First-principles data

CdZnSeS in Pmm2, ε_biax = -3% in the (001) plane, all other strains zero by Stillinger-Weber (force field) => strain energy per atom 21.22 meV per atom, half-trace of the in-plane stress tensor (compression negative) -4.981 GPa
GeSi3 in P3m1, biaxial ε_∥ = +2%, (10-10) plane by GGA-PBEsol => strain energy per atom 10.36 meV per atom, half-trace of the in-plane stress tensor (compression negative) 3.745 GPa